Calculated properties

Crystal	Space group	Case	Method	Result
ZrSi2	Cmcm	H trapped at a vacancy of Zr, H next to 1 Si and 1 Zr	r2SCAN	shortest H-Si distance 1.62 Å; shortest H-Zr distance 2.03 Å; distance of H from the nearest ideal Si site (an occupied one) 1.55 Å; distance of H from the nearest vacated Zr site 1.8 Å
orthorhombic TiSi<sub>2</sub>	Cmcm	interstitial H atom, most stable site, H next to 2 Si and 2 Ti	r2SCAN	shortest H-Si distance 1.74 Å; shortest H-Ti distance 1.90 Å; distance of H from the nearest ideal Si site 1.60 Å